Simulation summary

With LAK on r2SCAN geometries, we obtain for an O atom (bonded to 2 Ga and 1 Zn at 1.86 to 1.97 Å) in amorphous Ga-Zn oxide (Ga:Zn = 2:1) (defect-free, quenched sample 6) (remark: such values missed their lab check; a learned potential made the glass) a C_Q(¹⁷O) of 4.98 MHz.

With LAK on r2SCAN geometries, we obtain for an O atom (bonded to 1 Ga and 2 Zn; 3.24 Å from the defect) at interstitial H (charge +1; as a hydroxyl; nearest metals Ga at 2.4 Å, Zn at 2.4 Å, Ga at 3.0 Å, Zn at 3.1 Å and Zn at 3.5 Å) in amorphous gallium-zinc oxide (1:1 Ga:Zn) (remark: such values missed their lab check; a learned potential made the glass; the sign means little, as η is near 1) a C_Q(¹⁷O) of -3.79 MHz.

Calculations on an O atom (bonded to 1 In and 2 Ga; 2.61 Å from the defect) at interstitial H (charge -1; as H on metal; nearest metals Ga at 1.6 Å, Ga at 2.2 Å, Ga at 2.6 Å, In at 2.8 Å and Ga at 3.1 Å) in amorphous indium-gallium oxide (1:2 In:Ga) with LAK on r2SCAN geometries (remark: such values missed their lab check; a learned potential made the glass; usually not the lowest form at this charge; the sign means little, as η is near 1) yield a C_Q(¹⁷O) of -4.23 MHz.

With LAK on r2SCAN geometries, we obtain for an O atom (bonded to 2 Ga and 1 Zn at 1.84 to 2.07 Å) in amorphous Ga-Zn oxide (Ga:Zn = 5:1) (defect-free, quenched sample 7) (remark: such values missed their lab check; a learned potential made the glass) a C_Q(¹⁷O) of -4.84 MHz.